{"compound": "Cu2Se", "space_group": "P42_12", "method": "r2SCAN+rVV10", "K_0 [GPa]": 36}
{"compound": "CaCuO2", "space_group": "Cmcm", "method": "r2SCAN+U+rVV10", "shear modulus μ [GPa]": 53, "E-modulus [GPa]": 138}
{"compound": "Mg2ScS3", "space_group": "P63/mmc", "method": "r2SCAN+rVV10, from the optical spectrum", "intraband plasma energy ħω_p [eV]": 1.72}
{"compound": "TaRb2SbO6", "space_group": "Fm-3m", "method": "r2SCAN meta-GGA", "shear modulus μ [GPa]": 133, "E-modulus [GPa]": 322}